Calculated properties

formula  space group  case  theory  remark  isotropic ²⁷Al hyperfine coupling a [MHz]  axial ²⁷Al hyperfine coupling b (A∥ = a + 2b) [MHz]
θ-Al₂O₃  C2/m  complex formed by a missing Al atom and Hf on the Al site, charge +1, spin 3/2, on the Al site with 4 O at a mean 1.77 Å and the Al site with 4 O at a mean 1.77 Å, about Cs symmetry, nucleus: Al with 4 O at 1.74 to 1.80 Å, 1.8 Å from the atom with the most spin, mean of 2 alike  PBEsol on HSE06 geometries  the ground state is unsure; the isotropic part lacks core polarization  -7.83  0.37